Computed values

SiH2N(CH3)2(a) → N(CH3)2(a) + SiH2(a), CoSi2(110), Co/Si termination by harmonic transition-state theory on r²SCAN+rVV10//rev-vdW-DF2 (remark: the same calculation in rev-vdW-DF2 missed its lab check on barriers; the saddle has no imaginary mode on a rigid slab; the barrier may be too low, as DFT didn't follow the whole path) => decadic logarithm of the forward rate coefficient in s⁻¹ at 200 °C 5.7, decadic logarithm of the forward rate coefficient in s⁻¹ at 300 °C 7.1, decadic logarithm of the forward rate coefficient in s⁻¹ at 400 °C 8.1, log10 of the reverse reaction rate per site in s⁻¹ at unit coverages and 300 °C 2.7